Compound; Space group; System; Theory; Remark; Result
CoFeMnAl; #225; random mixed crystal; r2SCAN; The cell didn't keep the structure that is given, since it was strained by 4%, so its values are those of a distorted form; "average Co–Mn bond length 2.49 Å; average Co–Al bond length 2.50 Å; average Fe–Mn bond length 2.57 Å; average Fe–Al bond length 2.56 Å"
La2Y3Ni2 (001) surface; #12; terminated by half a layer of Y over La; r2SCAN; -; surface energy 0.96 J m⁻²
SrZnO2 (001) surface; #62; terminated by O over SrZn, from the bulk band edges; HSE06; -; ionisation energy 6.37 eV
thiospinel Ni2CoS4; Fd-3m; neutral S vacancy, S-rich; r2SCAN; -; energy of formation 1.88 eV
beta-SrCN2; R-3m; P on N's site; r2SCAN with HSE06 band edges; -; "E(+/0) - E_VBM 1.04 eV; E_CBM - E(+/0) 3.34 eV"
CaAgBi; #186; Ag-on-Ca antisite, defect formation energy minimized over growth conditions; r2SCAN+rVV10 with HSE06 band edges; -; "E_f(q = 0, EF = E_VBM) 0.43 eV; E_f(q = -1, EF = E_VBM) 0.44 eV; E_f(q = -2, EF = E_VBM) 0.86 eV; E_f(q = -3, EF = E_VBM) 1.46 eV"
Ti3SiC (130) surface; #63; terminated by Si over Ti; r2SCAN; -; outward shift δz of outer Si atoms with respect to mid-slab 0.07 Å
TiSn9O20; #12; Sn–Ti exchange defect, charge: 0; r2SCAN; -; formation energy of a close antisite pair -0.01 eV